Computed values

| Crystal | Space group | System | Theory | Remark | Result |
|---|---|---|---|---|---|
| low-density amorphous InGaZnO4 (4.75 g/cm³) | - | O atom (bonded to 1 In, 1 Ga and 1 Zn at 1.84 to 2.14 Å), defect-free, quenched sample 1 | LAK on r2SCAN geometries | such values missed their lab check; a learned potential made the glass | ¹⁷O QCC (C_Q) 3.92 MHz |
| decomposition step of surface-bound cyclic C(CHC)CH(O)CHCHCHCH to cyclic C(CHC)CH(O)CHCCHCH plus adsorbed H on Ru(10-11) | - | - | r2SCAN+rVV10//rev-vdW-DF2 | not checked against measurements | ΔE_rxn (species adsorbed separately) -0.09 eV |
| amorphous In-Ga-Zn oxide (In:Ga:Zn = 1:3:6) | - | Ga atom (neighbours O at 1.87, 1.88 and 1.97 Å; nearest metal Ga at 2.63 Å; 1.12 Å from the defect) with the most spin in its sphere at an O vacancy (charge +1; the missing O was bonded to 2 Ga and 1 Zn; nearest metals Ga at 1.1 Å, Ga at 2.1 Å, Zn at 2.4 Å, Zn at 3.1 Å and Zn at 3.6 Å) | r²SCAN | a learned potential made the glass; this form is never the stable one in HSE06 | s-orbital spin population in the atom's PAW sphere 0.049 electrons; p component of the local spin magnetization in the PAW sphere 0.082 electrons; d spin density integrated over the atom's PAW sphere 0.020 electrons |
| MoO2Cl on Si-terminated hexagonal MoSi2(10-11) | - | - | rev-vdW-DF2 | this method missed its lab check on binding energies | Gibbs free energy change on adsorption (harmonic) at 200 °C and 10 Pa -3.26 eV; Gibbs free energy change on adsorption (harmonic) at 300 °C and 10 Pa -2.95 eV; Gibbs free energy change on adsorption (harmonic) at 400 °C and 10 Pa -2.65 eV |
| 5-coordinate surface site on α-AlF3(01-12) | - | reaction Al* + 3 F* + 2 Al(CH3)3(g) → Al vacancy + 3 AlF(CH3)2(g) at a top Al atom (originally bonded to 5 F), 1.92 nm² cell | RPBE//r2SCAN+rVV10 | r2SCAN+rVV10 missed its lab check on which materials etch | energy of the overall reaction per atom removed 2.66 eV |
| rock salt AlN with Ca on 18.8% of the cation sites and compensating vacancies on 6.25% of the N sites | - | stress-free, one quasi-random Al39Ca9N45 cell | r²SCAN | the same calculation in HSE06 missed its lab check | computed band gap E_g (counting any defect levels) 2.28 eV |
| tetragonal dititanium nitride | P42/mnm | interstitial Si (Si_{i}) diffusion | r²SCAN | - | local magnetic moment on Si in the most stable configuration 0.0 μB; ground-state relaxation volume 19.1 Å³; shortest Si-Ti distance in the lowest-energy state 2.27 Å |
| extra H atom at an interstitial site near the amorphous Al2O3/amorphous InGa3Zn2O8 interface | - | 0.6 Å into the amorphous Al2O3 from interface 1, bonded to 1 O at charge +1, bonded to 2 O at charge -1 | HSE | one site in one model; one charge is only metastable; the H stays a proton, with its electrons on the stack's own atoms; this method missed its lab check | (+1/0) charge transition level above the a-InGa3Zn2O8 VBM 5.21 eV; thermodynamic transition level (+1/0), energy below the conduction band minimum of amorphous InGa3Zn2O8 -2.35 eV; (+1/0) charge transition level above the a-Al2O3 VBM 4.93 eV; thermodynamic transition level (+1/0), energy below the conduction band minimum of amorphous Al2O3 0.50 eV; (+1/-1) charge transition level above the a-InGa3Zn2O8 VBM 3.61 eV; thermodynamic transition level (+1/-1), energy below the conduction band minimum of amorphous InGa3Zn2O8 -0.75 eV |
| free-standing wz-ZnO(0001) (bulk space group P6_3mc, thickness of 4 cation layers) | - | bare, faces named by its polarization as cut | HSE06 on r2SCAN+rVV10 geometries | not checked against measurements; the film left that phase as it relaxed, and what it became depends on the search; the k-mesh can miss a band edge | ionization energy (IE) of the surface toward which the polarization points 6.09 eV; VBM depth below the vacuum level of the negative polar face 6.10 eV; P+ surface electron affinity 3.08 eV; depth of the conduction band minimum below the vacuum level of the negative polar face 3.08 eV; computed band gap E_g (counting any surface states) 3.01 eV |
| aqueous Hf-O scission with HF2⁻ as the etching species (Hf(OH)3-OHf(OH)3 cluster for HfO2) | - | 2 further explicit waters, etchant at 1 mol/L, a path on which the metal first binds the new group | ωB97M-V/SMD//B3LYP-D4 | this method missed its lab check; the change with temperature is unreliable; the metal has fewer neighbors than in many solids, so may react far more easily than its film; the metal may hold too few waters; ωB97M-V's barriers on metals are below measured ones; forms with a further bridge, which can be much lower, were left out | free energy of activation ΔG_act (80 °C, max. rise from reactants or any prior minimum) 63.9 kJ/mol; log10 of the per-bond transition state theory rate in s⁻¹ at 80 °C in 1 M etchant 3.4 |
| bare Si(100), with buckled dimers (p(2×2)) | - | Si atom (in Cl5Si2; bonded to 3 Cl and Si) of reacted Si2Cl6 (split into Cl5Si2 (on Si) and Cl (on Si)), coverage 0.85 per nm² | PBEsol ΔSCF on r2SCAN+rVV10 geometries | not checked against measurements; other products may be lower | Si 2p3/2 binding energy minus that of Si bonded to 3 Cl and Si in gaseous Si2Cl6 -1.39 eV |
| the asymmetric 25.9° tilt grain boundary about [111], (-9 16 -7)/(-1 1 0) in fcc Ir | - | - | GGA-PBEsol | not checked against measurements | grain-boundary energy γ_GB 2.14 J/m^2 |
| the gas-phase dissociative ionization e⁻ + ZrBr4 → ZrBr3 + Br⁺ + 2 e⁻ | - | - | CCSD(T)//ωB97X-D3(BJ) | not checked against measurements | thermochemical threshold at 0 K 15.86 eV |
| rhombohedral molybdenum disulfide | - | As dopant on a Mo site | HSE | this method missed its lab check | acceptor ionization energy (0/-1) 0.14 eV; (0/-1) defect level below the bottom of the conduction band 1.20 eV |
| trimethylsilylated α-cristobalite SiO2(101) (2.4 OSiMe3/nm², 2.4 OH/nm²) | - | surface C atom (bonded to 3 H, and to N of the adsorbate; 1.6 Å below the adsorbate-free surface's top heavy atom) beside reacted NF3 (split into CH3F2N (with CH3 from the slab, with no bond to the surface) and F (on Si)), coverage 0.61 per nm² | PBEsol ΔSCF on r2SCAN+rVV10 geometries | its lab check passed, but had no case like this; one of several forms of this termination; other products may be lower | binding energy E_b of the carbon 1s level with respect to the vacuum level of the surface without adsorbates (calibrated to one measured line) 290.55 eV |
| gaseous Al(tBu)3 | - | name: tris(tert-butyl)aluminium | binary-encounter-Bethe (BEB) theory on Hartree-Fock orbitals with an ωB97M-V threshold | not checked against measurements | k_iz (Maxwellian, T_e = 2 eV) 1.1e-15 m³/s; k_iz (Maxwellian, T_e = 3 eV) 7.4e-15 m³/s; k_iz (Maxwellian, T_e = 5 eV) 4.6e-14 m³/s; k_iz (Maxwellian, T_e = 10 eV) 2.4e-13 m³/s |
| clean tungsten (110) surface | - | reaction HfCl4 → HfCl3* + Cl* at a full inhibitor layer of 1,3-diisopropylimidazol-2-ylidene (bound by IiPr → C9H15N2* + ½ H2; 1.3 per nm²), 1.48 nm² cell, gas at 10 Pa | transition-state theory on r2SCAN+rVV10 | not checked against measurements; with estimated vibrations | E_a(from adsorbed state, 250 °C) in the Arrhenius rate law 0.07 eV; log10(A / s⁻¹) for the reaction from the adsorbed state at 250 °C 13.1; log10 of the first-order rate constant for reaction of the adsorbed species, in s⁻¹, at 250 °C 12.4; common logarithm of the rate coefficient for the reverse process (per second) at 250 °C 10.1; log10 of the one-way (forward) rate per site in s⁻¹ at 250 °C, with no reverse reaction 4.1 |
| the reaction Mo(NH3)(CO)5* → Mo(NH3)(CO)4* + CO* on Mo/N-terminated β-Mo2N(001) | - | - | rev-vdW-DF2 | this method missed its lab check; an earlier saddle may be higher; the saddle is mainly another motion than the bond's breaking | activation energy from the adsorbed reactant 0.49 eV |
| amorphous indium gallium zinc oxide with an atomic ratio of In:Ga:Zn = 1:3:2 | - | Ga atom (bonded to 4 O; 3.05 Å from the defect) at an O vacancy holding two H (charge +2; as one H on metal and a hydroxyl; the missing O was bonded to 1 Ga and 3 Zn; nearest metals Ga at 1.7 Å, Zn at 2.1 Å, Zn at 2.2 Å, Zn at 2.7 Å and Ga at 3.0 Å) | LAK on r2SCAN geometries | such values missed their lab check; a learned potential made the glass; includes a lasting rearrangement of the glass | ⁷¹Ga quadrupole coupling C_Q (eQV_zz/h) 8.5 MHz |
| N-for-O substitution in amorphous In-Zn oxide with 5 In to every 1 Zn | - | at an O site originally bonded to Zn at 1.87 Å, Zn at 1.91 Å, In at 2.03 Å | HSE | a learned potential made the glass; not checked against measurements, and a related check on crystals missed; one site in one model | V_O filling energy per ½N2 (charge 0 vacant, -1 occupied, ε_F at the CBM, negative if energy is released) 1.79 eV; V_O filling energy per ½N2 (charge +2 vacant, -1 occupied, ε_F at the CBM, negative if energy is released) 2.17 eV |
| the Li vacancy on Li-terminated L12 Al3Li(100) | - | top atoms shifted to the lowest form found in the cut's own cell | RPBE + transition-state theory with r2SCAN vibrations | the same calculation in r2SCAN missed its lab check on pure metals' adatoms; its lowest form is Al vacancy plus Al on Li's site; this form of the face wouldn't be stable in equilibrium | log10 of the single-defect diffusivity in cm² s⁻¹ at 300 °C -6.4; log10(δD_s / cm³ s⁻¹) at 100 °C, stoichiometric crystal -19.2; log10(δD_s / cm³ s⁻¹) at 300 °C, stoichiometric crystal -15.8; log10(δD_s / cm³ s⁻¹) at 400 °C, stoichiometric crystal -14.9 |
| a bilayer of H-MoSTe (S-Mo-Te from the bottom) on MoSe2 in AbA CaC stacking | - | sites lettered from the bottom, anions in capitals, strained to a common lattice | rev-vdW-DF2 | not checked against measurements | vacuum-aligned VBM (upper-side vacuum) -3.880 eV; E_CBM − E_vac (top side) -3.530 eV |
| hexagonal tantalum disilicide | P6222 | P interstitial defect | r²SCAN | - | point-defect relaxation volume from a 243-site supercell calculation 16.1 Å³; separation between the defect atom and its nearest Si neighbour 2.22 Å; Bader charge of the P defect atom -2.20 e |
| SiH2CH3* → CH3* + SiH2* step on the Si-terminated PtSi(011) surface, indexed with b < a < c | - | - | harmonic transition-state theory on rev-vdW-DF2 | this method missed its lab check on barriers | log10 of the forward rate coefficient in s⁻¹ at 200 °C -0.1; log10 of the forward rate coefficient in s⁻¹ at 300 °C 2.0; log10 of the forward rate coefficient in s⁻¹ at 400 °C 3.5; common logarithm of the rate constant of the back reaction in s⁻¹ per site, at 300 °C and unit coverages -0.4 |